Computed values

crystal, case, functional, remark, fraction of the band's vibrational character from the assigned motion [%]
α-cristobalite SiO2(101) with 4.9 single silanols per nm², "band of the rock of CH2 bonded to C and Mo (one mode per cell) at the reacting site after the step O-MoCl4* + AlEt3 → O-MoEtCl3* + AlEt2Cl (earlier: MoCl5 binds at O-H and loses Cl as HCl), 1.6 nm² cell", r²SCAN+rVV10, the product may have lower forms, 78